{"compound": "hexagonal B1 Be1 Ta1", "space_group": "P-6m2", "method": "DFT-PBEsol", "square-wire resistivity ρ (w = 8 nm, T = 300 K, SOC included) [uOhm cm]": 99.4}